Calculated properties

Q: What does PBEsol give for C4H12I4N2 in P-1 (at 8 GPa)?
A: The lowest zone-center optical phonon frequency (negative if imaginary) is 56.94 1/cm, the mean electronic dielectric constant ε∞ is 6.039 and the polarization-averaged long-wavelength refractive index is 2.457.